Calculated properties

Task: estimate the transition-state theory on rev-vdW-DF2//r2SCAN+rVV10 result for the reaction O-H* + Ru(EtCp)2 → O-Ru(EtCp)* + EtCpH (Ru(EtCp)2 = bis(ethylcyclopentadienyl)ruthenium) at a full inhibitor layer of (dimethylamino)trimethylsilane (bound by SiMe3(NMe2) + H* → SiC3H9* + C2H7N; 2.5 per nm²), less one molecule per cell, on (101) surface of α-cristobalite SiO2 with 4.9 single Si-OH groups per nm² (1.63 nm² periodic slab, gas held at 10 Pa) (remark: not checked against measurements; from a constrained structure, not a true saddle; the separated products may be too high; with estimated vibrations).
Answer: log10(net TOF / s⁻¹) at 150 °C, without competing reactions -24.1, log10(net TOF / s⁻¹) at 250 °C, without competing reactions -20.2 and log10(net TOF / s⁻¹) at 350 °C, without competing reactions -17.4

Task: estimate the transition-state theory on optB88-vdW//r2SCAN+rVV10 result for the reaction O-H* + MoCl5 → O-MoCl4* + HCl at a full inhibitor layer of acetylacetone (enol) (bound by Hacac + OH* → C5H7O2* + H2O; 2.0 per nm²), less one molecule per cell, on a-TiO2 with an OH site density of 4.1 sites/nm² (1.46 nm² periodic slab, gas held at 10 Pa) (remark: not checked against measurements; one patch of a glass that a learned potential made; with estimated vibrations).
Answer: log10(net TOF / s⁻¹) at 250 °C, without competing reactions 4.1, log10(net TOF / s⁻¹) at 400 °C, without competing reactions 4.1 and log10(net TOF / s⁻¹) at 550 °C, without competing reactions 4.0